We ran LC-ωPBE-D3(BJ)/SMD//B3LYP-D4 on the aqueous oxidation of the Si-Si bond of SiH(OH)-SiH2 in the ring SiH(OH)(SiH2)5 (a cluster model of amorphous silicon) by peracetic acid (explicit solvation by 3 extra waters, 1 molar etchant, oxidation in more than one elementary step) (remark: this method missed its lab check; the change with temperature is unreliable) and found that its log10 k (Eyring, per bond, k in s⁻¹, 80 °C, 1 M etchant) is -2.7.